Simulation summary

1. HCHO(ads) → CH2(ads) + O(ads) on the Mo(110) surface: rev-vdW-DF2 r(C···O) of the scissile bond in the transition structure 1.90 Å, ν‡ (magnitude of the imaginary frequency, fixed slab) 490 1/cm, net charge on the adsorbate at the saddle point (Bader partitioning) -1.26 e, E_ZPE(TS) − E_ZPE(IS) -0.07 eV
2. surface reaction CH3OH_ads → CH3_ads + OH_ads on Rh(111) with a Cl precoverage of 6.0 × 10¹⁴ atoms/cm², cell cross-section 1.01 nm^2: rev-vdW-DF2 r(C···O) of the scissile bond in the transition structure 2.09 Å, ν‡ (magnitude of the imaginary frequency, fixed slab) 433 1/cm, net charge on the adsorbate at the saddle point (Bader partitioning) -0.18 e, E_ZPE(TS) − E_ZPE(IS) -0.16 eV
3. CH3C(N)CH2O(ads) → CH3C(CH2)N(ads) + O(ads) on the Cu(111) surface: rev-vdW-DF2 r(C···O) of the scissile bond in the transition structure 2.17 Å, ν‡ (magnitude of the imaginary frequency, fixed slab) 287 1/cm, net charge on the adsorbate at the saddle point (Bader partitioning) -1.33 e, E_ZPE(TS) − E_ZPE(IS) -0.06 eV
4. CHCHO(ads) → C2H2(ads) + O(ads) on the Ir(211) surface: rev-vdW-DF2 r(C···O) of the scissile bond in the transition structure 1.89 Å, ν‡ (magnitude of the imaginary frequency, fixed slab) 454 1/cm, net charge on the adsorbate at the saddle point (Bader partitioning) -0.82 e, E_ZPE(TS) − E_ZPE(IS) -0.05 eV
5. splitting of CH3OH* into co-products CH3* and OH* on the (10-11) face of ruthenium: rev-vdW-DF2 r(C···O) of the scissile bond in the transition structure 1.93 Å, ν‡ (magnitude of the imaginary frequency, fixed slab) 553 1/cm, net charge on the adsorbate at the saddle point (Bader partitioning) -0.21 e, E_ZPE(TS) − E_ZPE(IS) -0.15 eV
6. bond scission of adsorbed CH3OH that gives CH3* and OH* on the Si-terminated (111) surface of CoSi2: rev-vdW-DF2 r(C···O) of the scissile bond in the transition structure 2.29 Å, ν‡ (magnitude of the imaginary frequency, fixed slab) 220 1/cm, net charge on the adsorbate at the saddle point (Bader partitioning) -0.56 e, E_ZPE(TS) − E_ZPE(IS) -0.18 eV